With HSE, we obtain for CdLi4Ge2Te2Se5 in Cc a calculated band gap of 2.58 eV.
With a fit to the RPA's screening (on r2SCAN's bands), we obtain for HgNa2SiO4 in Pc an inverse range of the screening of 1.29 Å⁻¹.